DFT results

hcp Cd [P63/mmc], (10-10) surface, 12.7 Å film by RPBE+D3 => DOS within ~0.4 eV of E_F 0.310 states/eV per atom